At the r²SCAN level, Rb2Sc6S9 (P-31m) shows a shear modulus of 31 GPa and a Young's modulus of 79 GPa.
At the r2SCAN+rVV10 level, K2VSbSe2S3 (Pnma) shows a shear modulus of 8 GPa and a Young's modulus of 20 GPa.
According to r²SCAN, W35C37 (P-6m2) has a shear modulus of 253 GPa and a Young's modulus of 626 GPa.
According to r²SCAN, LaSiTe3 (R-3) has a shear modulus of 8 GPa and a Young's modulus of 21 GPa.
At the r²SCAN level, USbSe (P4/nmm) shows a shear modulus of 43 GPa and a Young's modulus of 108 GPa.
According to r²SCAN, EuRhGaGe (Pnma) has a shear modulus of 28 GPa and a Young's modulus of 75 GPa.
According to r²SCAN, ScWO4Cl (P4/nmm) has a shear modulus of 20 GPa and a Young's modulus of 53 GPa.
At the r2SCAN+D4 level, Hf2TiTe2 (I4/mmm) shows a shear modulus of 32 GPa and a Young's modulus of 78 GPa.
According to r²SCAN, CaLaPd2 (Pmc21) has a shear modulus of 22 GPa and a Young's modulus of 59 GPa.
At the r²SCAN level, Y3O4F (C2/m) shows a shear modulus of 62 GPa and a Young's modulus of 160 GPa.
According to r²SCAN, CsRbZn8Sb2Te6O32 (P-1) has a shear modulus of 37 GPa and a Young's modulus of 99 GPa.
At the r²SCAN level, Zr2FeSi2 (C2/m) shows a shear modulus of 95 GPa and a Young's modulus of 235 GPa.
At the r²SCAN level, CsTa2O5F (I-4m2) shows a shear modulus of 76 GPa and a Young's modulus of 186 GPa.
At the r2SCAN+rVV10 level, Cs2Ca6Au2PbSb3 (P4mm) shows a shear modulus of 13 GPa and a Young's modulus of 35 GPa.
According to GGA-PBEsol, Sc3SbTe (Pnma) has a shear modulus of 43 GPa and a Young's modulus of 110 GPa.
At the GGA-PBEsol level, MgFe (P6/mmm) shows a shear modulus of 39 GPa and a Young's modulus of 97 GPa.
According to r²SCAN, Ti13Sn8N7 (R-3m) has a shear modulus of 67 GPa and a Young's modulus of 170 GPa.
According to r²SCAN, Fe2Ir3 (R-3m) has a shear modulus of 140 GPa and a Young's modulus of 359 GPa.
At the LDA level, Mg2Rh2Hg (Cmcm) shows a shear modulus of 47 GPa and a Young's modulus of 127 GPa.
At the r²SCAN level, BiMo2O6 (C2/c) shows a shear modulus of 79 GPa and a Young's modulus of 198 GPa.
At the r2SCAN+U level, NaCa3CeV3O13 (P-1) shows a shear modulus of 33 GPa and a Young's modulus of 86 GPa.
According to r2SCAN+rVV10, BaInAsTe (P21/c) has a shear modulus of 13 GPa and a Young's modulus of 33 GPa.
At the r²SCAN level, MgAl2Si10O24 (P1) shows a shear modulus of 24 GPa and a Young's modulus of 58 GPa.
According to r²SCAN, Ag3Ir4O14 (R-3m) has a shear modulus of 91 GPa and a Young's modulus of 231 GPa.